First-principles data

compound  system  functional  remark  result
N_O defect in melt-quenched amorphous InGaZnO4 (quench rate: 3 K/ps)  mean over 3 sites with 1 In + 1 Ga + 2 Zn around the defect's anion, Fermi level at the conduction band minimum, against ½N2 and ½O2  HSE06  a learned potential made the glass; not checked against measurements, and a related check on crystals missed  defect formation energy E^f[X^q] for q = -1 3.73 eV
a-SiO2 (4.1 OH/nm²)  reaction O-[C3H9Si]* + TaCl5 → O-TaCl4* + [C3H9Si]Cl at a full inhibitor layer of (dimethylamino)trimethylsilane (bound by SiMe3(NMe2) + H* → SiC3H9* + C2H7N; 2.8 per nm²), less one molecule per cell,, cell footprint 1.45 nm²  rev-vdW-DF2//r2SCAN+rVV10  not checked against measurements; one patch of a glass that a learned potential made; the slab has a lower form  apparent barrier (transition state vs. separated reactants) 1.11 eV; activation barrier relative to the adsorbed state 1.73 eV; reaction energy with the products still adsorbed, referenced to the separated reactants 0.00 eV; ΔE_rxn (separated reactants → separated products) -0.26 eV